Computed values

Calculations on TaNbC2 in P-6m2, #187 (+0.75% biaxial strain in the (0001) plane) with PET-MAD-S 1.6 (machine-learned potential) yield a volume of 11.8 Å^3/atom.